Nb2RhV (P4/mmm, no. 123), +1.5% equibiaxial strain in (001) by r2SCAN → density of states N(E) averaged over approximately E_F ± 0.2 eV 0.842 states/eV per atom, mean magnitude of the group velocity on the Fermi surface 3.107 10⁵ m/s, energy difference ΔE with respect to the unstrained lattice 6.936 meV atom⁻¹, average in-plane stress (tensile positive) 4.679 GPa
TaCo (Cmcm) by r2SCAN+rVV10 → density of states N(E) averaged over approximately E_F ± 0.2 eV 0.415 states/eV per atom, mean magnitude of the group velocity on the Fermi surface 3.038 10⁵ m/s
MoZn4Zr (F-43m, no. 216) by HSE06 → density of states N(E) averaged over approximately E_F ± 0.2 eV 0.319 states/eV per atom
AuGaNi2 (P4/mmm, no. 123), -2.4% equibiaxial strain in (001) by PBEsol → density of states N(E) averaged over approximately E_F ± 0.2 eV 0.432 states/eV per atom, mean magnitude of the group velocity on the Fermi surface 2.026 10⁵ m/s, energy difference ΔE with respect to the unstrained lattice 9.686 meV atom⁻¹, average in-plane stress (tensile positive) -5.429 GPa
WO2 (Fm-3m), at 10 GPa by WC → density of states N(E) averaged over approximately E_F ± 0.2 eV 1.385 states/eV per atom, mean magnitude of the group velocity on the Fermi surface 2.157 10⁵ m/s
SrAgIn (Imm2), -2.25% biaxial strain in the (001) plane, other dimensions held by PBEsol → density of states N(E) averaged over approximately E_F ± 0.2 eV 0.566 states/eV per atom, energy difference ΔE with respect to the unstrained lattice 9.403 meV atom⁻¹, average in-plane stress (tensile positive) -2.651 GPa
NbPtSi (P4/nmm, no. 129) by rMS-RPBEl → density of states N(E) averaged over approximately E_F ± 0.2 eV 0.466 states/eV per atom
C3Ta2W2 (C2/m, no. 12) by HSE06 → density of states N(E) averaged over approximately E_F ± 0.2 eV 0.244 states/eV per atom, Hill shear modulus 178.5 GPa, isotropic Young's modulus in the Voigt–Reuss–Hill (VRH) scheme 453.6 GPa, Hill-averaged Poisson ratio 0.271, v_L (polycrystal) 6.029 km s⁻¹, transverse wave speed c_T in a polycrystalline solid 3.381 km s⁻¹
TiMoGe (Pmm2) by HISS → density of states N(E) averaged over approximately E_F ± 0.2 eV 0.255 states/eV per atom
Ge3Pb4Si (Pmm2, no. 25) by LDA → density of states N(E) averaged over approximately E_F ± 0.2 eV 0.480 states/eV per atom
Se4Te2W3 (P-3m1, no. 164) by rVV10 → density of states N(E) averaged over approximately E_F ± 0.2 eV 0.368 states/eV per atom
AlO6Sr2Zr (Fm-3m, no. 225), in the unit cell of Sr2TiAlO6 by PBEsol → density of states N(E) averaged over approximately E_F ± 0.2 eV 0.437 states/eV per atom
tantalum digermanide (TaGe2) (I4/mmm, no. 139) by rev-vdW-DF2 → density of states N(E) averaged over approximately E_F ± 0.2 eV 0.282 states/eV per atom, mean magnitude of the group velocity on the Fermi surface 7.761 10⁵ m/s
TiPH (F-43m) by TM → density of states N(E) averaged over approximately E_F ± 0.2 eV 0.610 states/eV per atom, mean magnitude of the group velocity on the Fermi surface 2.584 10⁵ m/s
TiAs (P-6m2) by LDA+SOC → density of states N(E) averaged over approximately E_F ± 0.2 eV 1.185 states/eV per atom, maximum local spin moment 0.410 μ_B, magnitude of the largest atomic orbital magnetic moment 0.013 μ_B
AgP2Sr2Zn (P-6m2, no. 187) by HSE06 → density of states N(E) averaged over approximately E_F ± 0.2 eV 0.445 states/eV per atom